Calculated properties

Calculations on a gain peak (mostly the N-C stretch of CH2 bonded to C and N) in the infrared difference spectrum (after less before, reacting groups only, field normal to the surface, 20 cm-1 line width) of the step Si-H* + Hf(NEtMe)4 → Si-NEtMe* + HfH(NEtMe)3 on H/Si(100)-(2×1) at 1 ML coverage (one H on each dimerized Si) (cell covering 1.2 square nanometres) with r2SCAN+rVV10 (remark: not checked against measurements; this method's intensities are noisy on Si and Ge, and weak ones by twofold or more; the product may have lower forms) yield a height-matched single-line IR intensity gained per simulation cell of 2.6 km/mol.

With r2SCAN+rVV10, we obtain for a gain peak (mostly the antisymmetric deformation of CH3 bonded to Si) in the infrared difference spectrum (after less before, reacting groups only, field normal to the surface, 20 cm-1 line width) of the step N-H* + SiMe3Cl → N-SiMe2Cl* + CH4 on β-Si3N4(0001) with 6.0 NH2/nm² and 6.0 NH/nm² (cell covering 1.5 square nanometres) (remark: not checked against measurements; the product may have lower forms) a height-matched single-line IR intensity gained per simulation cell of 5.4 km/mol.